Sn4GeS6 (space group Cc) / r2SCAN+rVV10 / electron mass (along a): 0.52 m_e / electron mass (along b): 1.2 m_e / electron mass (normal to the ab plane): 1.6 m_e
PtBrCl<sub>3</sub> (space group No. 9) / r2SCAN+rVV10 / electrons per atom (filled shells, Pt 5d): 8.1 / band centre from the valence band top (filled shells, Pt 5d): -4.13 eV / electrons per atom (filled shells, Br 4p): 5.2 / band centre from the valence band top (filled shells, Br 4p): -1.41 eV / electrons per atom (filled shells, Cl 3p): 5.2 / band centre from the valence band top (filled shells, Cl 3p): -3.11 eV